Formula	System	Method	Remark	Closest S-Ni separation at the solute atom [Å]	Closest S-Al separation at the solute atom [Å]	Bader charge of solute S [e]	Voronoi cell volume of the S solute [Å3]
S substituting for Ni at the coincidence interface of NiAl(110) with N-terminated wurtzite AlN(000-1)	most stable site, one solute atom per 0.93 nm², matched at 8:11 surface cells, rotated by 12.4°, AlN strained by 3.7% and -2.7%	DFT (r2SCAN)	an idealized interface, with no sites tried inside the AlN	2.12	2.41	-1.11	14.1